Simulation summary

| Compound | Space group | Theory | Result |
|---|---|---|---|
| MgPt6In | P4/mmm, No. 123 | r²SCAN | unscreened free-carrier plasma energy ħω_p 5.47 eV; minimum Drude plasma frequency over polarization directions 5.34 eV; energy of the lowest plasmon mode 23.08 eV; solar absorptance at zero transmittance 35 %; fraction of daylight transmitted by a 10-nm-thick film 13 %; width of the energy range where the principal components of Re ε differ in sign 0.00 eV |
| Ru2Pt3 | R-3m, No. 166 | r²SCAN | unscreened free-carrier plasma energy ħω_p 7.62 eV; minimum Drude plasma frequency over polarization directions 5.09 eV; Q_LSP (−ε′/ε″) at 633 nm 1.2; solar absorptance at zero transmittance 19 %; fraction of daylight transmitted by a 10-nm-thick film 12 %; width of the energy range where the principal components of Re ε differ in sign 0.00 eV |
| PaPt6In | P4/mmm, No. 123 | r²SCAN | unscreened free-carrier plasma energy ħω_p 1.26 eV; minimum Drude plasma frequency over polarization directions 1.04 eV; energy of the lowest plasmon mode 13.61 eV; solar absorptance at zero transmittance 43 %; fraction of daylight transmitted by a 10-nm-thick film 13 %; width of the energy range where the principal components of Re ε differ in sign 0.00 eV |
| Y2CuAl7 | P4mm, No. 99 | r²SCAN | unscreened free-carrier plasma energy ħω_p 3.50 eV; minimum Drude plasma frequency over polarization directions 3.31 eV; energy of the lowest plasmon mode 14.45 eV; Q_LSP (−ε′/ε″) at 633 nm 0.06; solar absorptance at zero transmittance 37 %; fraction of daylight transmitted by a 10-nm-thick film 15 % |
| YPdAl11 | C2/m, No. 12 | r²SCAN | unscreened free-carrier plasma energy ħω_p 6.01 eV; minimum Drude plasma frequency over polarization directions 4.87 eV; energy of the lowest plasmon mode 15.54 eV; Q_LSP (−ε′/ε″) at 633 nm 0.92; solar absorptance at zero transmittance 20 %; fraction of daylight transmitted by a 10-nm-thick film 12 % |
| Sc2PtIn8 | P4/mmm, No. 123 | r²SCAN | unscreened free-carrier plasma energy ħω_p 4.78 eV; minimum Drude plasma frequency over polarization directions 3.32 eV; energy of the lowest plasmon mode 12.19 eV; Q_LSP (−ε′/ε″) at 633 nm 0.29; solar absorptance at zero transmittance 34 %; fraction of daylight transmitted by a 10-nm-thick film 17 % |
| Heusler ScNi2Sn | - | r²SCAN | unscreened free-carrier plasma energy ħω_p 4.01 eV; energy of the lowest plasmon mode 14.53 eV; Q_LSP (−ε′/ε″) at 633 nm 0.22; solar absorptance at zero transmittance 48 %; fraction of daylight transmitted by a 10-nm-thick film 38 %; mean imaginary part of the interband dielectric function from 800 to 2500 nm 25 |
| NiCu6Au5 | Cmmm | r²SCAN | unscreened free-carrier plasma energy ħω_p 6.77 eV; minimum Drude plasma frequency over polarization directions 6.48 eV; Q_LSP (−ε′/ε″) at 633 nm 1.0; solar absorptance at zero transmittance 27 %; fraction of daylight transmitted by a 10-nm-thick film 34 %; width of the energy range where the principal components of Re ε differ in sign 0.00 eV |
| Mg8Au2Ga | C2/m, No. 12 | r²SCAN | unscreened free-carrier plasma energy ħω_p 5.82 eV; minimum Drude plasma frequency over polarization directions 5.54 eV; energy of the lowest plasmon mode 11.64 eV; Q_LSP (−ε′/ε″) at 633 nm 1.1; solar absorptance at zero transmittance 24 %; fraction of daylight transmitted by a 10-nm-thick film 20 % |
| Mg2GaSn | P4/mmm, No. 123 | r²SCAN | unscreened free-carrier plasma energy ħω_p 8.81 eV; minimum Drude plasma frequency over polarization directions 8.59 eV; energy of the lowest plasmon mode 13.10 eV; Q_LSP (−ε′/ε″) at 633 nm 0.15; solar absorptance at zero transmittance 19 %; fraction of daylight transmitted by a 10-nm-thick film 14 % |
| Y2Pt2In | Cmmm, No. 65 | r²SCAN | unscreened free-carrier plasma energy ħω_p 4.32 eV; minimum Drude plasma frequency over polarization directions 3.26 eV; energy of the lowest plasmon mode 12.54 eV; Q_LSP (−ε′/ε″) at 633 nm 0.11; solar absorptance at zero transmittance 43 %; fraction of daylight transmitted by a 10-nm-thick film 31 % |
| Sc6MgZn5 | Immm | r²SCAN | unscreened free-carrier plasma energy ħω_p 3.47 eV; minimum Drude plasma frequency over polarization directions 3.30 eV; energy of the lowest plasmon mode 13.09 eV; solar absorptance at zero transmittance 47 %; fraction of daylight transmitted by a 10-nm-thick film 28 %; width of the energy range where the principal components of Re ε differ in sign 0.00 eV |
| Sc6Ru5Pt | Immm | r²SCAN | unscreened free-carrier plasma energy ħω_p 6.22 eV; minimum Drude plasma frequency over polarization directions 5.85 eV; energy of the lowest plasmon mode 11.27 eV; solar absorptance at zero transmittance 41 %; fraction of daylight transmitted by a 10-nm-thick film 33 %; width of the energy range where the principal components of Re ε differ in sign 0.00 eV |
| BaRhIn4 | Pmma, No. 51 | r²SCAN | unscreened free-carrier plasma energy ħω_p 3.45 eV; minimum Drude plasma frequency over polarization directions 2.87 eV; energy of the lowest plasmon mode 11.49 eV; Q_LSP (−ε′/ε″) at 633 nm 0.20; solar absorptance at zero transmittance 41 %; fraction of daylight transmitted by a 10-nm-thick film 21 % |
| Zr3Ni2IrZn3 | P-62m, No. 189 | r²SCAN | unscreened free-carrier plasma energy ħω_p 3.35 eV; energy of the lowest plasmon mode 15.62 eV; solar absorptance at zero transmittance 43 %; fraction of daylight transmitted by a 10-nm-thick film 19 %; width of the energy range where the principal components of Re ε differ in sign 0.00 eV; mean imaginary part of the interband dielectric function from 800 to 2500 nm 40 |
| TiPd8Zn2 | Immm, No. 71 | r²SCAN | unscreened free-carrier plasma energy ħω_p 3.80 eV; minimum Drude plasma frequency over polarization directions 3.33 eV; Q_LSP (−ε′/ε″) at 633 nm 0.14; solar absorptance at zero transmittance 37 %; fraction of daylight transmitted by a 10-nm-thick film 16 %; width of the energy range where the principal components of Re ε differ in sign 0.00 eV |
| Sc6Ge2SiS3 | C2/m | r²SCAN | unscreened free-carrier plasma energy ħω_p 2.90 eV; minimum Drude plasma frequency over polarization directions 2.49 eV; energy of the lowest plasmon mode 17.71 eV; solar absorptance at zero transmittance 55 %; fraction of daylight transmitted by a 10-nm-thick film 33 %; width of the energy range where the principal components of Re ε differ in sign 0.00 eV |
| TaNb4Cu4Si4 | I4/m, No. 87 | r²SCAN | unscreened free-carrier plasma energy ħω_p 2.55 eV; minimum Drude plasma frequency over polarization directions 2.42 eV; energy of the lowest plasmon mode 19.54 eV; solar absorptance at zero transmittance 45 %; fraction of daylight transmitted by a 10-nm-thick film 24 %; width of the energy range where the principal components of Re ε differ in sign 0.00 eV |
| Gd2Tl | P6_3/mmc, No. 194 | r²SCAN | unscreened free-carrier plasma energy ħω_p 2.06 eV; solar absorptance at zero transmittance 49 %; fraction of daylight transmitted by a 10-nm-thick film 31 %; mean imaginary part of the interband dielectric function from 800 to 2500 nm 28 |
| NiCuZnAl | F-43m, No. 216 | r²SCAN | unscreened free-carrier plasma energy ħω_p 8.05 eV; energy of the lowest plasmon mode 16.09 eV; Q_LSP (−ε′/ε″) at 633 nm 0.65; solar absorptance at zero transmittance 30 %; fraction of daylight transmitted by a 10-nm-thick film 54 %; mean imaginary part of the interband dielectric function from 800 to 2500 nm 4.0 |
| YbOsO3 | Cmcm | r²SCAN | unscreened free-carrier plasma energy ħω_p 1.29 eV; energy of the lowest plasmon mode 10.68 eV; solar absorptance at zero transmittance 78 %; fraction of daylight transmitted by a 10-nm-thick film 80 %; mean imaginary part of the interband dielectric function from 800 to 2500 nm 4.3 |
| Ta2FeB2 | Immm, No. 71 | r²SCAN | unscreened free-carrier plasma energy ħω_p 4.39 eV; minimum Drude plasma frequency over polarization directions 4.29 eV; energy of the lowest plasmon mode 23.18 eV; solar absorptance at zero transmittance 45 %; fraction of daylight transmitted by a 10-nm-thick film 26 %; width of the energy range where the principal components of Re ε differ in sign 0.00 eV |
| Y4PdIn3 | P4/mmm, No. 123 | r²SCAN | unscreened free-carrier plasma energy ħω_p 3.70 eV; minimum Drude plasma frequency over polarization directions 2.83 eV; energy of the lowest plasmon mode 12.02 eV; solar absorptance at zero transmittance 43 %; fraction of daylight transmitted by a 10-nm-thick film 24 %; width of the energy range where the principal components of Re ε differ in sign 0.00 eV |
| Ti8Bi | I4/mmm, No. 139 | r²SCAN | unscreened free-carrier plasma energy ħω_p 2.57 eV; minimum Drude plasma frequency over polarization directions 2.44 eV; energy of the lowest plasmon mode 16.99 eV; Q_LSP (−ε′/ε″) at 633 nm 0.09; solar absorptance at zero transmittance 42 %; fraction of daylight transmitted by a 10-nm-thick film 24 % |
| PrAg2Si2 | I4/mmm, No. 139 | r²SCAN | unscreened free-carrier plasma energy ħω_p 4.53 eV; minimum Drude plasma frequency over polarization directions 4.41 eV; energy of the lowest plasmon mode 14.37 eV; solar absorptance at zero transmittance 47 %; fraction of daylight transmitted by a 10-nm-thick film 31 %; width of the energy range where the principal components of Re ε differ in sign 0.00 eV |
| CaPd6Sn4 | P-6m2 | r²SCAN | unscreened free-carrier plasma energy ħω_p 3.69 eV; minimum Drude plasma frequency over polarization directions 3.40 eV; energy of the lowest plasmon mode 13.29 eV; Q_LSP (−ε′/ε″) at 633 nm 0.05; solar absorptance at zero transmittance 38 %; fraction of daylight transmitted by a 10-nm-thick film 27 % |
| V6MoAl | Amm2, No. 38 | r²SCAN | unscreened free-carrier plasma energy ħω_p 3.45 eV; minimum Drude plasma frequency over polarization directions 2.73 eV; energy of the lowest plasmon mode 20.76 eV; Q_LSP (−ε′/ε″) at 633 nm 0.11; solar absorptance at zero transmittance 36 %; fraction of daylight transmitted by a 10-nm-thick film 19 % |
| B2 zirconium cobalt | Pm-3m, No. 221 | r²SCAN | unscreened free-carrier plasma energy ħω_p 5.12 eV; energy of the lowest plasmon mode 14.19 eV; solar absorptance at zero transmittance 49 %; fraction of daylight transmitted by a 10-nm-thick film 26 %; mean imaginary part of the interband dielectric function from 800 to 2500 nm 16 |
| ErCo2Ge2 | I4/mmm, No. 139 | r²SCAN | unscreened free-carrier plasma energy ħω_p 3.62 eV; energy of the lowest plasmon mode 18.34 eV; solar absorptance at zero transmittance 48 %; fraction of daylight transmitted by a 10-nm-thick film 36 %; mean imaginary part of the interband dielectric function from 800 to 2500 nm 25 |
| YRh3 | R-3m, No. 166 | r²SCAN | unscreened free-carrier plasma energy ħω_p 3.91 eV; minimum Drude plasma frequency over polarization directions 3.43 eV; energy of the lowest plasmon mode 9.96 eV; Q_LSP (−ε′/ε″) at 633 nm 0.45; solar absorptance at zero transmittance 32 %; fraction of daylight transmitted by a 10-nm-thick film 18 % |
| Hf5TiIn2 | I4/mmm, No. 139 | r²SCAN | unscreened free-carrier plasma energy ħω_p 4.00 eV; minimum Drude plasma frequency over polarization directions 3.42 eV; energy of the lowest plasmon mode 14.92 eV; solar absorptance at zero transmittance 44 %; fraction of daylight transmitted by a 10-nm-thick film 21 %; width of the energy range where the principal components of Re ε differ in sign 0.00 eV |
| ZrNbSe4 | P2/m | r2SCAN+rVV10 | unscreened free-carrier plasma energy ħω_p 3.20 eV; minimum Drude plasma frequency over polarization directions 1.15 eV; energy of the lowest plasmon mode 19.71 eV; solar absorptance at zero transmittance 62 %; fraction of daylight transmitted by a 10-nm-thick film 51 %; width of the energy range where the principal components of Re ε differ in sign 0.35 eV |